At the r2SCAN+U shifted to the HSE06 gap level, FePdPt2O6 [No. 65] shows a theoretical excess of the optical onset over the energy gap of 0.52 eV, a direct optical absorption onset E_onset at 10 μm⁻¹ of 2.56 eV, a linear absorption coefficient (direct transitions, 589 nm) of 0.19 per μm and an ideal solar cell efficiency η (thickness L = 0.5 μm, direct absorption) of 13.5 %.